{"formula": "GaMo₃O₆", "sg": "No. 148", "xc": "r2SCAN", "net magnetic moment [μB per atom]": 0.0}
{"formula": "Cd3SeS2", "sg": "P-3m1", "xc": "r²SCAN+rVV10", "net magnetic moment [μB per atom]": 0.0}
{"formula": "GdHBr", "sg": "R3m", "xc": "r²SCAN+rVV10", "net magnetic moment [μB per atom]": 0.0}
{"formula": "YInN₂", "sg": "No. 160", "xc": "r2SCAN", "remark": "the magnetic order is undecided", "net magnetic moment [μB per atom]": 0.0}
{"formula": "LaTa₂NbN₆", "sg": "No. 2", "xc": "r2SCAN", "net magnetic moment [μB per atom]": 0.0}
{"formula": "CuAlSn₂O₆", "sg": "No. 12", "xc": "r²SCAN+rVV10", "net magnetic moment [μB per atom]": 0.0}
{"formula": "Zn₃WO₆", "sg": "No. 33", "xc": "r2SCAN", "net magnetic moment [μB per atom]": 0.0}
{"formula": "MoRe₂Si", "sg": "No. 225", "xc": "PBEsol", "net magnetic moment [μB per atom]": 0.0}
{"formula": "NaBaTaReO₆", "sg": "No. 216", "xc": "HSE06", "net magnetic moment [μB per atom]": 0.0}
{"formula": "Ca₂La₃RuPb₃", "sg": "No. 193", "xc": "r2SCAN", "net magnetic moment [μB per atom]": 0.0}
{"formula": "ZnInHfN₃", "sg": "No. 166", "xc": "r2SCAN", "net magnetic moment [μB per atom]": 0.0}
{"formula": "VMoCoAgZnSi", "sg": "No. 1", "xc": "r2SCAN", "net magnetic moment [μB per atom]": 0.0}